Compound  Symmetry  Case  Method  Remark  Result  lab value
Cu1 In3 Nd1  I4mm  -  HSE12  -  D(E) averaged from about 0.2 eV below to about 0.2 eV above E<sub>F</sub> 0.197 states/eV per atom; spin polarization near E<sub>F</sub> -3.22 %; largest local magnetic moment (spin contribution) 3.082 μB  -
AgInSe2  Fd-3m  -  r²SCAN  -  ρ 7.011 g/cc; mean nearest-neighbour (NN) spacing 2.808 Å; lattice parameter a 11.30 Å  AgInSe2 (chalcopyrite, I-42d): density = 5.82 g/cm³ (298 K)
C<sub>7</sub>H<sub>6</sub>N<sub>4</sub>S  P-1  under 0.5 GPa  optB88-vdW  -  computed electronic band gap 1.96 eV  -
BaCdCu2P2  P-3m1  -  WC  doubtful: it includes the strain energy of another functional's geometry  ΔE<sub>f</sub> -0.42 eV per atom  -
Ni3Se  Cmcm  on the lattice of Pd3Se  AM05  -  D(E) averaged from about 0.2 eV below to about 0.2 eV above E<sub>F</sub> 1.829 states/eV per atom; largest local magnetic moment (spin contribution) 0.000 μB  -
Co4 Ge4 Nb3  Immm  -  GGA-PBEsol  -  ΔE<sub>f</sub> -0.43 eV per atom  -
S8 Ti1 V1 Zr2  P-3m1  under 1 GPa  LDA  -  largest local magnetic moment (spin contribution) 1.027 μB  -
Ag1 K7 O4  Imm2  -  r2SCAN+rVV10  -  conduction-band effective mass 0.44 m₀  -
SrTiH4  R-3m  at 6 GPa  PET-MAD-S 1.6 (machine-learned potential)  -  lowest ω<sub>opt</sub>(Γ) (< 0 if imaginary) 151.2 cm-1  -
MnB2  P6/mmm  -1.2% uniaxial strain along [0001]  HSE  -  magnetic moment 0.00 μB/atom  unstrained MnB2 (AlB2 type, P6/mmm): saturation moment per atom = 0.0633 μB
hawleyite (CdS)  -  +1% [110] uniaxial strain  HSE  -  computed direct band gap 2.062 eV; harmonic average of the effective mass of holes over crystal directions 0.369 m₀; elastic strain energy 0.427 meV/atom; tension-positive uniaxial stress 0.527 GPa  unstrained CdS (phase not stated): hole mass = 0.8 m_e (weighted average); unstrained CdS (zincblende, F-43m): band gap = 2.4 eV (300 K, direct)
ordered Zr<sub>0.25</sub>Ti<sub>0.75</sub>O<sub>2</sub>  Pm  +2.4% [010] uniaxial strain  WC  -  harmonic average of the effective mass of holes over crystal directions 1.453 m₀  -
C4 Mo1 Nb1 Si2  P3m1  P3m1 ordering, 40% unlike pairs  r2SCAN+rVV10  -  D(E) averaged from about 0.4 eV below to about 0.4 eV above E<sub>F</sub> 0.438 states/eV per atom  -
MnI2  C2/m  on the lattice of MnAt2  r2SCAN+rVV10  -  magnetic moment 0.00 μB/atom  -
Ga1 Ni2 Ru1  P4/mmm  -  r²SCAN  doubtful  ΔE<sub>f</sub> -0.13 eV per atom  -
FeB-type MnB  Pnma  spins parallel  r²SCAN  -  computed electronic band gap 0.00 eV  MnB (Pnma): band gap = 0 eV (a metal, no gap)
Fe4 Ta5 W1  P4/mmm  under 3 GPa  GGA-PBEsol  -  D(E) averaged from about 0.2 eV below to about 0.2 eV above E<sub>F</sub> 0.770 states/eV per atom; spin polarization near E<sub>F</sub> 53.28 %; largest local magnetic moment (spin contribution) 1.049 μB  -
C<sub>6</sub>H<sub>8</sub>Al<sub>2</sub>O<sub>4</sub>  P-1  -  rVV10  doubtful  harmonic average of the effective mass of holes over crystal directions 1.244 m₀  -
Ag1 Au1 La1  I4mm  -  r²SCAN  -  D(E) averaged from about 0.2 eV below to about 0.2 eV above E<sub>F</sub> 0.499 states/eV per atom; average Fermi velocity 6.198 10⁵ m/s  -
Pb3CdSeTe3  Cm  -  r²SCAN  -  shortest Cd–X distance (X in the first shell) 2.777 Å; longest Cd bond length in the first coordination shell 3.783 Å  -
SnHgSe2  -  sheet  PBEsol+D3(BJ)  doubtful  EA 4.26 eV  -
W3Al  P4/mmm  -  PET-OMat-S (machine-learned potential)  -  ΔE<sub>f</sub> 0.11 eV per atom  -
ordered Cd<sub>0.4</sub>Zn<sub>0.6</sub>S<sub>0.4</sub>Te<sub>0.6</sub>  R3m  (0001) plane strained biaxially by -2%  HSE  -  atomic volume 26.8 Å³ per atom  -
Cr3 N6 Nb1 Zr2  P3m1  in the Cr<sub>3</sub>NbTi<sub>2</sub>N<sub>6</sub> lattice  TASK  -  D(E) averaged from about 0.4 eV below to about 0.4 eV above E<sub>F</sub> 0.217 states/eV per atom; spin polarization near E<sub>F</sub> -13.64 %; largest local magnetic moment (spin contribution) 2.745 μB  -